Ga₄Nb₅ [P6₃/mcm, no. 193] was studied in GGA-PBE, where its elastic shear modulus equals 90 GPa and its Young modulus equals 226 GPa.

OsGdB₄ [Pbam, no. 55] was studied in r²SCAN, where its volumetric mass density equals 10.45 g/cm3, its formation energy ΔEcp relative to the most competing phases equals -33 meV per atom, its cohesive energy per atom equals 6.75 eV/atom and its density of states at the Fermi level equals 0.14 per eV per atom.

CaBa₂As₂ [P3m1, no. 156] was studied in r2SCAN+rVV10, where its cell volume per atom equals 36 Å^3/atom.

Within r2SCANh, calcium magnesium nitride [P3̄m1, no. 164] is found to have a heat of formation of -1.0 eV/atom.

Fe₂AgOF₅ [Imm2, no. 44] was studied in HSE, where its heat of formation equals -2.1 eV/atom.

Within GGA-PBE, tetragonal ZrOS [P4/nmm] is found to have a volumetric mass density of 5.55 g/cm3 and a cohesive energy per atom of 6.60 eV/atom. Measurements on ZrOS (phase not stated) find a density of 4.87 g/cm³.

Eu2C6HS [P3m1] was studied in r²SCAN, where its heat of formation equals -0.6 eV/atom.

caesium nickel chloride [P6₃/mmc, no. 194] was studied in r2SCAN+rVV10, where its volumetric mass density equals 3.85 g/cm3, its formation energy ΔEcp relative to the most competing phases equals -59 meV per atom and its cohesive energy per atom equals 3.61 eV/atom.

LaSrLiF₆ [P3, no. 143] was studied in r2SCAN+rVV10, where its elastic shear modulus equals 33 GPa and its Young modulus equals 85 GPa.

RbNiWCl6 [Pmma] was studied in r2SCAN+U+rVV10, where its volumetric mass density equals 3.50 g/cm3.

InMg₂SbN₄ [Pmn2₁, no. 31] was studied in r²SCAN, where its net magnetization equals 0.0 Bohr magnetons per atom.

Fe₂SrO₄ [R32, no. 155] was studied in r2SCAN linear response, Monte Carlo, where its AFM transition temperature T_N from linear-response Jij equals 1053 K.

Mo₂K₃Cl₁₂ [P2, no. 3] was studied in r2SCAN+U+rVV10, where its net magnetization equals 0.0 Bohr magnetons per atom.

BiZrCs₂As [C2/m, no. 12] was studied in r²SCAN, where its volumetric mass density equals 4.74 g/cm3, its formation energy ΔEcp relative to the most competing phases equals 118 meV per atom and its cohesive energy per atom equals 3.17 eV/atom.

Within r²SCAN, K7Cu2F11 [I4/mmm] is found to have a volumetric mass density of 3.10 g/cm3, a formation energy ΔEcp relative to the most competing phases of 28 meV per atom, a cohesive energy per atom of 3.81 eV/atom and a density of states at the Fermi level of 0.07 per eV per atom.

defect chalcopyrite zinc gallium sulfide was studied in r²SCAN, where its calculated direct gap Eg^dir equals 2.92 eV.